DFT results

## monoclinic HfO₂ (P2₁/c), W–H complex (W_Hf–Hᵢ), charge +1, spin 1, about C1 symmetry, nucleus: Hf with 7 O at 2.04 to 2.25 Å, 3.36 Å from the atom with the most spin, the higher in isotropic coupling's size of 2 such
PBEsol on HSE06 geometries results
Voronoi spin population of the atom: 0.010 electrons

## 4H-SiC (P63mc), Ir on Si's site, 4H polytype, charge 0, spin 1/2, on the hexagonal site of Si, about Cs symmetry, nucleus: Si with 4 C at 1.86 to 1.88 Å, 3.11 Å from the atom with the most spin, mean of 2 alike
PBEsol on HSE06 geometries results
Voronoi spin population of the atom: 0.032 electrons